Within PBEsol, Ru3AgCu4 (P2/m, No. 10) is found to have a mean bond length between the Ru site and its 12 nearest neighbours of 2.646 angstrom.
MnRuPt2Ni2 (P2/m, No. 10) was studied in PBEsol, where its mean bond length between the Ru site and its 12 nearest neighbours equals 2.618 angstrom.
Within PBEsol, RuCo2Pt5Ni2 (P2/m, No. 10) is found to have a mean bond length between the Ru site and its 12 nearest neighbours of 2.669 angstrom.
Within r2SCAN, Ta2Ru3 (C2/m, No. 12) is found to have a mean bond length between the Ru site and its 12 nearest neighbours of 2.786 angstrom.